First-principles data

Crystal; Case; Functional; Shortest bond of Si (at its best place at the wall) [Å]; Bader charge of Si (at its best place at the wall) [e]; Shortest bond of Si (in its preferred domain) [Å]; Bader charge of Si (in its preferred domain) [e]
Si in place of Hf at the head-to-tail 90° domain wall on (011) in polar orthorhombic (Pca21) HfO2; a twin that exchanges b and c, by the operation (a,c,b), charge 0, defect at (0, 0, 0) of the non-polar parent's cell, one defect per 74 Å² of wall; r2SCAN+rVV10; 1.78; 3.30; 1.76; 3.29